Computed values

MnFe4Pt3Ni2 (C2/m), Cu substituting for Ni, 1 in 6 | r2SCAN | density of states N(E) averaged over approximately EF ± 0.4 eV 0.595 states/eV per atom | spin polarisation near the Fermi level -54.83 % | total magnetization of the cell 55.59 μ_B | largest on-site spin moment 3.813 μ_B
InAl5N5P (P3m1) | r2SCAN | density of states N(E) averaged over approximately EF ± 0.4 eV 0.042 states/eV per atom
1T-PdSe₂, neutral Pd on the Se site (Pd_Se), 27-atom cell | HSE06 | density of states N(E) averaged over approximately EF ± 0.4 eV 0.299 states/eV per atom
BiAgBa (P6̄m2), neutral vacancy on the Ag sublattice (V_Ag), 24-atom cell | HSE06 | density of states N(E) averaged over approximately EF ± 0.4 eV 0.280 states/eV per atom
VIr3 (Pm-3m), Sb substituting for V, 1 in 8 | HSEsol | density of states N(E) averaged over approximately EF ± 0.4 eV 0.348 states/eV per atom
Pt₄TaSe₇Te₃ (P3m1) | rev-vdW-DF2 | density of states N(E) averaged over approximately EF ± 0.4 eV 0.391 states/eV per atom
MoSi2-type PdTi₂ (I4/mmm), Re substituting for Pd (Re_Pd), 1 in 9 | r²SCAN+SOC | density of states N(E) averaged over approximately EF ± 0.4 eV 0.709 states/eV per atom
GaPt₄Ca₂Si₃ (C222), As substituting for Si (As_Si) (5-fold site), 1 in 9 | optPBE-vdW | density of states N(E) averaged over approximately EF ± 0.4 eV 0.415 states/eV per atom
Sn₂InPd₂RhY₃ (Cm), neutral native Pd interstitial (Pdᵢ), 27-atom cell | r2SCAN | density of states N(E) averaged over approximately EF ± 0.4 eV 0.449 states/eV per atom
Gd4Sb3 (I-43d), Sn substituting for Sb, 1 in 12 | r2SCAN | density of states N(E) averaged over approximately EF ± 0.4 eV 0.381 states/eV per atom | spin polarisation near the Fermi level 79.93 % | total magnetization of the cell 123 μ_B | largest on-site spin moment 7.468 μ_B
V₃S₄ (P6₃/m), O substituting for S (O_S) (6-fold site), 1 in 16 | rev-vdW-DF2 | density of states N(E) averaged over approximately EF ± 0.4 eV 0.598 states/eV per atom
D019 Co₃Mo (P6₃/mmc), Bi substituting for Co (Bi_Co), 1 in 18 | HISS | density of states N(E) averaged over approximately EF ± 0.4 eV 0.365 states/eV per atom | spin polarisation near the Fermi level 17.25 % | total magnetization of the cell 32.37 μ_B | largest on-site spin moment 2.197 μ_B
Ni₃CoFe₆ (P4mm) | HSE06 | density of states N(E) averaged over approximately EF ± 0.4 eV 0.477 states/eV per atom | spin polarisation near the Fermi level -59.86 % | largest on-site spin moment 3.203 μ_B
In₂Cu₂Pd₂TiZr (P4̄m2), Pb substituting for In (Pb_In) (14-fold site), 1 in 8 | r²SCAN+rVV10 | density of states N(E) averaged over approximately EF ± 0.4 eV 0.389 states/eV per atom
In₄Pd₈LaSr₁₉ (Cm) | HSE06 | density of states N(E) averaged over approximately EF ± 0.4 eV 0.451 states/eV per atom
AlZnIr₂ (P4/mmm) | TM | density of states N(E) averaged over approximately EF ± 0.4 eV 0.302 states/eV per atom